When trigonal Ta2TiSiC4 (P3m1) is calculated with LDA, the density of states within about 0.2 eV of the Fermi energy is 0.474 states/eV per atom.
When tetragonal Hf5Cd4Al (P4/mmm) is calculated with r²SCAN+SOC, the density of states within about 0.2 eV of the Fermi energy is 0.834 states/eV per atom.
We ran SCAN+rVV10 on tetragonal As2O2Te (I4/mmm) and found that its density of states within about 0.2 eV of the Fermi energy is 0.128 states/eV per atom.
We ran MS-PBEl on monoclinic Nb2Se3 (P21/m) (shear strain of +3% between the [001] and [010] directions) and found that its density of states within about 0.2 eV of the Fermi energy is 0.469 states/eV per atom.
When tetragonal Nb3MoRu2 (P4/mmm) (-2% (001) biaxial strain) is calculated with r2SCAN, the density of states within about 0.2 eV of the Fermi energy is 0.721 states/eV per atom and the mean in-plane stress σ∥ (positive = tensile) is -8.308 GPa.
When monoclinic Zr2Nb2Ge3 (C2/m) (+0.75% (001) biaxial strain) is calculated with HSE06, the density of states within about 0.2 eV of the Fermi energy is 0.334 states/eV per atom, the E(ε) − E(0) is 1.578 meV per atom and the mean in-plane stress σ∥ (positive = tensile) is 1.844 GPa.
When tetragonal ordered LaAs0.8P0.2 (I4/mmm) is calculated with SCAN+rVV10, the density of states within about 0.2 eV of the Fermi energy is 0.043 states/eV per atom.
We ran LDA on orthorhombic Zr2IrNi (Amm2) (using the Zr2CoNi cell parameters) and found that its density of states within about 0.2 eV of the Fermi energy is 0.709 states/eV per atom and its average Fermi velocity is 3.592 10⁵ m/s.